SrCaTa4Si8O28 in P1 by HSE06 → calculated energy band gap 5.50 eV
Li2MgSe2 in R3m by r2SCAN+rVV10 → calculated energy band gap 2.80 eV
tetragonal Ga₂BeGeN₄ in I-4, no. 82 by HSE06 → calculated energy band gap 3.95 eV
monoclinic scandium borate in C2/c, no. 15 by HSE06 → calculated energy band gap 6.24 eV